First-principles data

At the DFT-PBEsol level, ordered Sn0.5Si0.5O2 (P21/c) (+1% strain applied along the [100] axis) shows an electron effective mass m* of 0.28 m₀.